Calculated properties

Randomly placed Ag atoms on Mo sites in Mo (molybdenum) in Im-3m, cubic (12.0 per 100 lattice sites) was studied in GGA-PBEsol, where its RMS atomic displacement from lattice sites equals 0.08 Å and its maximum principal strain relative to the perfect crystal at equal volume, in any cell, ±2 percentage points equals 0.2 %.
SiH3N(CH3)2* → SiH2N(CH3)2* + H* on W-precovered, Si-terminated tetragonal WSi2(112) (18.5 W/nm²) (1.24 nm² cell) was studied in harmonic transition-state theory on RPBE//rev-vdW-DF2 (remark: a pose with a barely broken bond is lower; an adsorbed state may be short-lived; it may split as it lands; the saddle has no imaginary mode on a rigid slab; the layer is metastable; may be too fast, as any rise to the separated fragments isn't counted), where its log10 of the forward rate constant in s⁻¹ at 200 °C equals 11.8, its log10 of the forward rate constant in s⁻¹ at 300 °C equals 12.1 and its log10 of the forward rate constant in s⁻¹ at 400 °C equals 12.2.
The complex formed by a substitutional C dopant and a substitutional S dopant in diamond cubic silicon in Fd-3m, cubic (in its lowest form at each charge) was studied in HSE, where its lowest principal value of the elastic dipole tensor for q = +1, EF = E_VBM (positive = expansive) equals -16.9 eV, its intermediate principal double-force moment of the defect (elastic dipole, positive = expansive), charge +1, Fermi level at the top of the valence band equals -16.9 eV and its highest elastic dipole principal value for the defect with charge +1, Fermi level at the top of the valence band (expansion positive) equals 3.2 eV.
Within r²SCAN, He trapped at a vacancy of C in TiC (titanium carbide) in Fm-3m, cubic (remark: not checked against measurements) is found to have a base-10 logarithm of the number of vacancies per host atom needed to bind half of the helium atoms at 100 °C of -39.9, a base-10 logarithm of the number of vacancies per host atom needed to bind half of the helium atoms at 400 °C of -21.8 and a base-10 logarithm of the number of vacancies per host atom needed to bind half of the helium atoms at 800 °C of -13.4.
Within DLPNO-CCSD(T)/CBS//B3LYP-D4 plus ωB97M-V/SMD solvation, the aqueous SiH2(GeH3)-OH + HF reaction (Si–O cleavage, SiGe cluster model) (3 further explicit waters, etchant at 1 mol/L, associative path) (remark: this method missed its lab check) is found to have an activation free energy at 25 °C (largest rise from the reactants or any earlier minimum) of 71.2 kJ/mol and a base-10 logarithm of the per-bond Eyring rate in s⁻¹ at 25 °C and an etchant concentration of 1 mol L⁻¹ of 0.3.
Within r2SCAN+rVV10, the reaction B-O + H2S → B-SH + H-O of one molecule with one B-O bond in B/P co-doped amorphous silica (3 B and 2 P per 14 Si, Si28B6P4O75 supercell) (at one 1.37 Å bond picked for a low transition state, with the attacked B bonded to 3 O, and the leaving O to 1 B and 1 Si at an angle of 127° to the bond, with the molecule beside it, before it reacts) (remark: the glass is a bond-switching model) is found to have a net charge on the attacked B by Bader partitioning of 2.43 e, a Bader charge on the leaving O atom of -1.63 e, a Bader effective charge of the S atom originating from the molecule of 0.14 e and a partial charge (Bader) on the transferred H of -0.03 e.
Cr diffusion via vacancies in Pd2Si (palladium silicide) in P-62m, hexagonal (on Pd's site, paired with a vacancy of Pd) was studied in r²SCAN, where its Bader charge on Cr in the most stable configuration equals 0.93 e, its magnetic moment of the chromium atom in the minimum-energy configuration equals 3.71 μB, its ground-state relaxation volume equals -4.8 Å^3, its shortest Cr–Si interatomic distance in the most stable configuration equals 2.73 Å and its shortest Cr–Pd interatomic distance in the most stable configuration equals 2.80 Å.
Within PBEsol + harmonic transition-state theory on rescaled r2SCAN geometries and vibrations, interstitial F (F_i) diffusion in Ni2Al3 in P-3m1, trigonal (in the fastest direction, within the (001) plane, under 1 bar each of HF and H2, as if the solution stayed dilute and no compound formed) (remark: not checked against measurements; the barrier within one plane is at rougher settings; one saddle of the network is mostly a move of host atoms, with an assumed prefactor; one hop wasn't confirmed by a DFT saddle, so a barrier may be higher; reaching this path from the most stable site may cost more) is found to have a log10 permeability in atoms/(m·s) at 100 °C of 0.8, a log10 permeability in atoms/(m·s) at 400 °C of 8.3 and a log10 permeability in atoms/(m·s) at 800 °C of 11.9.
An ordered monolayer of the alcohol C18H38O (R-OH → RO* + H*, R = octadecyl, H* on a surface anion) on rutile SnO2, clean (110) surface (3.11 molecules per nm², 2 per cell) was studied in rev-vdW-DF2 (remark: sensitive to the slab's thickness), where its number of gauche defects in the chains equals 0 per cell, its average number of bonds to the surface equals 1 per molecule and its mean bonding distance between oxygen in the molecule and tin in the surface equals 2.06 Å.
Within rev-vdW-DF2, atomic Al adsorbed on Rh(211) precovered with 5.6 Al per nm² (1.07 nm² cell) is found to have a minimum adsorbate–surface Al–Rh distance of 2.46 Å and a shortest bond from adsorbate Al to surface Al of 2.89 Å.
Within r2SCAN+rVV10 with PBEsol's Born charges and ε∞, a perovskite CaTiO3/CaZrO3 (111) superlattice (3 and 1 cation planes in turn, stress-free, space group P21/c, pseudocubic axes a ≤ b ≤ c, single domain at 0 K and fixed strain) (remark: this method missed its lab check; r2SCAN+rVV10 overestimates undoped CaTiO3's permittivity) is found to have a minimum eigenvalue of the total (electronic + ionic) dielectric tensor of 111, a middle eigenvalue of the static dielectric tensor of 137 and a largest principal static dielectric constant of 159.
Within r2SCAN+rVV10 on rescaled rev-vdW-DF2 geometries, interstitial silicon just below the Al/Ru-terminated (110) surface of RuAl (1.3 Si atoms/nm², most stable site 2.15 to 4.3 Å deep) (remark: the same calculation in rev-vdW-DF2 missed its lab check on pure metals; the slab may have a lower magnetic state; metastable, as a structure with a displaced host atom lies over 1 eV lower) is found to have an absorption energy (Si taken from solid Si, negative if exothermic) of 3.83 eV and a ΔE vs. Si(ads) of 4.99 eV.